a film of CaTi2O4(021) on NiSi(001) was studied in r2SCAN+rVV10, where its interfacial work of separation equals 3.06 J m-2, its shortest film–substrate distance equals 1.70 Å and its contact potential Vc equals -0.696 eV.
Within r2SCAN+rVV10, a film of BaNb4O6(001) on BeS(110) (remark: this method failed a lab check: work of separation) is found to have an interfacial work of separation of 0.485 J m-2.
Im-3m Li(100) on Fm-3m YSb(100), fit 2 was studied in r2SCAN+rVV10, where its interfacial work of separation equals 1.04 J m-2, its shortest film–substrate distance equals 2.67 Å and its contact potential Vc equals -1.00 eV.
Within DFT (r2SCAN), a PtGe/Si(111) Schottky junction is found to have an interfacial energy γ of 0.0775 J m-2.